Computed values

Calculations on gaseous SH(NMe2) (name: (dimethylamido)hydridosulfur) with ωB97M-V//ωB97X-D3(BJ) yield a N 2p character of the orbital vacated on vertical ionization of 66 %, a H 1s character of the orbital vacated on vertical ionization of 22 %, a C 2p character of the orbital vacated on vertical ionization of 4 % and a hole-orbital RMS radius (vertical ionisation) of 1.5 Å.
With ωB97M-V//ωB97X-D3(BJ), we obtain for gaseous Ta(NtBu)(OH)3 (name: (tert-butylimido)trihydroxotantalum) a N 2p character of the orbital vacated on vertical ionization of 59 %, a Ta 5d character of the orbital vacated on vertical ionization of 19 %, a C 2p character of the orbital vacated on vertical ionization of 12 % and a hole-orbital RMS radius (vertical ionisation) of 1.6 Å.